rev-vdW-DF2 predicts that TaMo3S4Se4 (P3m1) ((0001) plane strained biaxially by -2%) has a length of lattice vector a of 3.205 Å, a unit-cell parameter c of 25.48 Å, a density of 6.689 g/cm^3, a mean nearest-neighbour distance of 2.481 Å, a distance from tantalum to the closest atom in its first coordination shell of 2.565 Å and a maximum distance from Ta to its first-shell neighbors of 2.567 Å.
GGA-PBE predicts that NiCu (I41/amd) has a length of lattice vector a of 3.575 Å, a unit-cell parameter c of 7.070 Å, a density of 8.985 g/cm^3, a mean nearest-neighbour distance of 2.514 Å, a distance from nickel to the closest atom in its first coordination shell of 2.514 Å and a maximum distance from Ni to its first-shell neighbors of 2.528 Å.
PBE+D3(BJ) predicts that SrPbAsI (Pmm2) has a length of lattice vector a of 4.340 Å, a lattice constant b of 5.015 Å, a unit-cell parameter c of 8.316 Å, a density of 4.557 g/cm^3 and a mean nearest-neighbour distance of 2.940 Å.
GGA-PBEsol predicts that Sn2CSi5 (Cmm2) (uniaxial strain ε = -2% along [100]) has a length of lattice vector a of 7.393 Å, a lattice constant b of 7.763 Å, a unit-cell parameter c of 5.595 Å, a density of 4.032 g/cm^3, a mean nearest-neighbour distance of 2.189 Å and a distance from carbon to the closest atom in its first coordination shell of 1.964 Å.
GGA-PBEsol gives ordered Ga0.75Al0.25N (P3m1) a length of lattice vector a of 3.164 Å, a unit-cell parameter c of 20.55 Å, a density of 5.446 g/cm^3 and a mean nearest-neighbour distance of 1.925 Å.
PBE+U gives Mg3Cr4O6F6 (I-43m) a length of lattice vector a of 8.098 Å.
PBE+U gives Y4AgNiO8 (Cmmm) a length of lattice vector a of 5.517 Å, a lattice constant b of 12.06 Å and a unit-cell parameter c of 5.545 Å.
GGA-PBEsol gives WSiC2 (P3m1) (+1% biaxial strain in the (0001) plane) a length of lattice vector a of 3.123 Å, a unit-cell parameter c of 11.03 Å, a density of 8.414 g/cm^3, a mean nearest-neighbour distance of 1.942 Å, a distance from tungsten to the closest atom in its first coordination shell of 2.000 Å and a maximum distance from W to its first-shell neighbors of 2.100 Å.
r2SCAN+D3(BJ) predicts that BiSb3Se3Te3 (R3m) ((001) plane strained biaxially by -0.75%) has a length of lattice vector a of 4.147 Å, a unit-cell parameter c of 60.62 Å, a density of 6.589 g/cm^3, a mean nearest-neighbour distance of 2.951 Å, a distance from bismuth to the closest atom in its first coordination shell of 3.016 Å and a maximum distance from Bi to its first-shell neighbors of 3.074 Å.
GGA-PBE predicts that MnWSb2 (P-3m1) (under 4.5 GPa) has a length of lattice vector a of 3.887 Å, a unit-cell parameter c of 5.964 Å, a density of 10.26 g/cm^3, a mean nearest-neighbour distance of 2.670 Å, a distance from antimony to the closest atom in its first coordination shell of 2.645 Å and a maximum distance from Sb to its first-shell neighbors of 2.746 Å.
PBE+D3(BJ) gives WSeTe (P63mc) (+2% uniaxial strain along [11-20]) a length of lattice vector a of 3.396 Å, a unit-cell parameter c of 13.19 Å, a density of 9.730 g/cm^3, a mean nearest-neighbour distance of 2.599 Å, a distance from selenium to the closest atom in its first coordination shell of 2.542 Å and a maximum distance from Se to its first-shell neighbors of 2.556 Å.
GGA-PBEsol gives NiAs-type PtSn (P63/mmc) a length of lattice vector a of 4.125 Å, a unit-cell parameter c of 5.441 Å, a density of 13.00 g/cm^3 and a mean nearest-neighbour distance of 2.731 Å. Experiment gives it a = 4.1, c = 5.432 Å (niggliite) and a density of 13.18 g/cm³ (niggliite, nickeline group).